Simulation summary

At the r2SCAN meta-GGA level, an O atom (bonded to 1 In, 1 Ga and 2 Zn; 2.41 Å from the defect) at an O vacancy holding two H (charge 0; as two H on metals; the missing O was bonded to 1 In and 2 Ga; nearest metals Ga at 1.6 Å, In at 2.2 Å, Ga at 2.5 Å, Zn at 2.9 Å and Ga at 3.6 Å) in InGaZnO₄ (amorphous, low density, 5.53 g/cm³) (remark: such values missed their lab check; a learned potential made the glass) shows a nuclear quadrupole coupling constant C_Q of ¹⁷O of -2.30 MHz and an electric-field-gradient (EFG) asymmetry η of 0.42.